DFT results

Formula & Symmetry & Theory & ρ0λ within the basal plane [10⁻¹⁶ Ω m²] & out-of-plane (c-axis) ρλ product [10⁻¹⁶ Ω m²] & νH \\
\hline
Al2Re & No. 194 & PBEsol & 15.02 & 32.10 & 0.335 \\